| compound | symmetry | case | theory | remark | result |
|---|---|---|---|---|---|
| orthorhombic SrCuCrSe<sub>3</sub> | Cmcm | - | r²SCAN | - | shortest Cu–Se distance 2.39 angstrom; shortest Cr–Se distance 2.63 angstrom; shortest Sr–Se distance 3.10 angstrom |
| orthorhombic SrPd<sub>2</sub>Zn<sub>5</sub> | Immm | - | r²SCAN | - | (ρλ)_max (worst transport axis) 14.8 ×10⁻¹⁶ Ω m² |
| cubic Cs<sub>2</sub>NpAt<sub>6</sub> | Fm-3m | - | r2SCAN+rVV10 | - | V/N 49.0 Å3/atom |
| rhombohedral ZrFeCo<sub>2</sub> | R-3m | - | r²SCAN | - | unscreened plasma frequency 2.66 eV; RMS Fermi velocity 1.89 ×10⁵ m/s; ρ<sub>0λ</sub> product 15.9 ×10⁻¹⁶ Ω m²; lowest free-carrier plasma energy 2.56 eV; largest principal plasma frequency 2.84 eV; resistivity–mean free path product along the best axis 13.8 ×10⁻¹⁶ Ω m² |
| orthorhombic UZr<sub>2</sub>F<sub>11</sub> | Ibam | - | r2SCAN+U | - | E above hull 13 meV atom⁻¹; calculated density 4.76 g/cc |
| triclinic Ni<sub>2</sub>Pd<sub>6</sub>Au<sub>3</sub> | P-1 | - | r²SCAN | - | V/N 15.1 Å3/atom |
| rhombohedral Mg<sub>3</sub>Cu<sub>8</sub>Ga | R3m | - | r²SCAN | - | nearest-neighbour spacing d(Cu–Cu) 2.44 angstrom; shortest Mg–Cu distance 2.82 angstrom; shortest Cu–Ga distance 2.84 angstrom |
| monoclinic Rb<sub>2</sub>PaCl<sub>7</sub> | C2/c | - | r2SCAN+rVV10 | - | ⟨q<sub>Bader</sub>⟩(Rb) 0.88 e; ⟨q<sub>Bader</sub>⟩(Pa) 2.69 e; ⟨q<sub>Bader</sub>⟩(Cl) -0.64 e |
| monoclinic Mg(NO<sub>3</sub>)<sub>3</sub> | Cc | - | r²SCAN | - | elastic shear modulus 5.4 GPa; Young's modulus 13.5 GPa; Poisson's ratio 0.24; calculated density 2.00 g/cc; bulk modulus 7.3 GPa; A<sub>U</sub> 7.2 |
| LaTc2Al2B | P4/mmm | - | r²SCAN | - | Im ε<sub>inter</sub> at ħω = 3 eV 12; Im ε<sub>inter</sub> at ħω = 5 eV 8.8 |
| orthorhombic FeCoGaAl | Pmmm | - | r²SCAN | - | Im ε<sub>inter</sub> at ħω = 0.5 eV 24; Im ε<sub>inter</sub> at ħω = 0.75 eV 27; Im ε<sub>inter</sub> at ħω = 1 eV 25; Im ε<sub>inter</sub> at ħω = 1.25 eV 21; Im ε<sub>inter</sub> at ħω = 1.5 eV 20; Im ε<sub>inter</sub> at ħω = 2 eV 16 |
| HfAuSi | Cmcm | - | r²SCAN | - | lightness in the CIE L*a*b* color space 78; colour parameter a* 1; CIE 1976 b* coordinate 1; CIELAB chroma 1 |
| tetragonal Rh1 Ru2 U1 | #123 | 99Ru Mössbauer parameters | r²SCAN | - | Ru Mössbauer shift δ (w.r.t. Ru metal) -0.03 mm/s; quadrupole coupling eQV_zz at the Ru site -0.66 mm/s; V<sub>zz</sub> at the Ru nucleus -8.51 ×10²¹ V/m²; (V<sub>xx</sub> − V<sub>yy</sub>)/V<sub>zz</sub> at the Ru site 0.10 |
| orthorhombic MoCrNiRu | Pmmm | - | r²SCAN | - | avg. spin mag. moment per Cr (own + induced) 1.22 μ_B |
| orthorhombic Sr<sub>5</sub>YIn<sub>6</sub> | Immm | - | r²SCAN | metallic, and in good metals electrons carry most of the heat | bulk/shear modulus ratio 1.76; longitudinal wave speed c<sub>L</sub> 3.41 km/s; shear wave velocity 1.94 km/s; mean sound velocity v<sub>m</sub> 2.16 km/s; Debye temperature 202 K; minimum lattice contribution to the thermal conductivity 0.40 W/m·K |
| MgSi2B12 | Pnma | - | r²SCAN | - | electron mass parallel to the b-axis 0.49 m_e; electron mass parallel to the a-axis 0.90 m_e; electron effective mass along the c axis 1.1 m_e |